DFT results

r2SCAN predicts that Au4Zn2Ga (Cmcm, No. 63) has an ε″ (interband, 0.5 eV) of 63, an ε″ (interband, 0.75 eV) of 43, an ε″ (interband, 1 eV) of 24, an ε″ (interband, 1.25 eV) of 20, an ε″ (interband, 1.5 eV) of 25 and an ε″ (interband, 2 eV) of 19. r2SCAN predicts that TaNb5Sb2 (P-4m2, No. 115) has an ε″ (interband, 0.5 eV) of 89, an ε″ (interband, 0.75 eV) of 56, an ε″ (interband, 1 eV) of 41, an ε″ (interband, 1.25 eV) of 36, an ε″ (interband, 1.5 eV) of 39 and an ε″ (interband, 2 eV) of 27. r2SCAN gives MgZr2Zn (P4mm, No. 99) an ε″ (interband, 3 eV) of 17 and an ε″ (interband, 5 eV) of 6.3. r2SCAN predicts that LaZn9Al2 (I41/amd, No. 141) has an ε″ (interband, 0.5 eV) of 153, an ε″ (interband, 0.75 eV) of 103, an ε″ (interband, 1 eV) of 61, an ε″ (interband, 1.25 eV) of 52, an ε″ (interband, 1.5 eV) of 50 and an ε″ (interband, 2 eV) of 34. r2SCAN predicts that Ba3Mg4Sn4 (Immm, No. 71) has an ε″ (interband, 0.5 eV) of 3.4, an ε″ (interband, 0.75 eV) of 6.1, an ε″ (interband, 1 eV) of 7.8, an ε″ (interband, 1.25 eV) of 13, an ε″ (interband, 1.5 eV) of 17 and an ε″ (interband, 2 eV) of 26. r2SCAN predicts that Sc2Ni2Al (Immm) has an ε″ (interband, 3 eV) of 14 and an ε″ (interband, 5 eV) of 7.0. r2SCAN gives ScHfTi (Cmcm, No. 63) an ε″ (interband, 3 eV) of 15 and an ε″ (interband, 5 eV) of 7.0. r2SCAN predicts that SmCoGe2 (Cmcm, No. 63) has an ε″ (interband, 3 eV) of 13 and an ε″ (interband, 5 eV) of 12. r2SCAN predicts that MgMn2AuN (P4/mmm, No. 123) has an ε″ (interband, 0.5 eV) of 33, an ε″ (interband, 0.75 eV) of 27, an ε″ (interband, 1 eV) of 20, an ε″ (interband, 1.25 eV) of 10, an ε″ (interband, 1.5 eV) of 9.7 and an ε″ (interband, 2 eV) of 12. r2SCAN predicts that NiPt2Sn4 (C2/m, No. 12) has an ε″ (interband, 3 eV) of 17 and an ε″ (interband, 5 eV) of 6.5. r2SCAN predicts that Sr2PdZn3 (Pmm2, No. 25) has an ε″ (interband, 0.5 eV) of 57, an ε″ (interband, 0.75 eV) of 36, an ε″ (interband, 1 eV) of 25, an ε″ (interband, 1.25 eV) of 17, an ε″ (interband, 1.5 eV) of 12 and an ε″ (interband, 2 eV) of 7.3. r2SCAN predicts that PdPtCu4 (Cmcm) has an ε″ (interband, 0.5 eV) of 60, an ε″ (interband, 0.75 eV) of 49, an ε″ (interband, 1 eV) of 30, an ε″ (interband, 1.25 eV) of 27, an ε″ (interband, 1.5 eV) of 27 and an ε″ (interband, 2 eV) of 19. r2SCAN gives Mg3Ga12Al (P4/mmm, No. 123) an ε″ (interband, 0.5 eV) of 203, an ε″ (interband, 0.75 eV) of 139, an ε″ (interband, 1 eV) of 122, an ε″ (interband, 1.25 eV) of 66, an ε″ (interband, 1.5 eV) of 36 and an ε″ (interband, 2 eV) of 20. r2SCAN predicts that CaSc(BO3)2 (R-3) has an ε″ (interband, 3 eV) of 0.00 and an ε″ (interband, 5 eV) of 0.34. r2SCAN predicts that TaVWMo (F-43m, No. 216) has an ε″ (interband, 0.5 eV) of 59, an ε″ (interband, 0.75 eV) of 27, an ε″ (interband, 1 eV) of 24, an ε″ (interband, 1.25 eV) of 27, an ε″ (interband, 1.5 eV) of 24 and an ε″ (interband, 2 eV) of 22. r2SCAN predicts that Sr2Pd2Ag (Immm, No. 71) has an ε″ (interband, 3 eV) of 7.0 and an ε″ (interband, 5 eV) of 4.5.